DFT results

At the r²SCAN level, Nb$_{2}$CoIrSn$_{2}$ (Pm) shows an electron effective mass of 0.31 electron masses.